Calculated properties

vdW-DF2 predicts that HfCd (space group P4/nmm) has a bulk modulus of 60 GPa. r²SCAN predicts that UCu2P2O10 (space group C2/m) has a bulk modulus of 87 GPa. MACE-MPA-0 (machine-learned potential) gives CdHgBe2S4 (space group I-42m) a bulk modulus of 63 GPa. PET-OMat-S+D3(BJ) (machine-learned potential) predicts that LaHI2 (space group P6_3/mmc) has a bulk modulus of 26 GPa.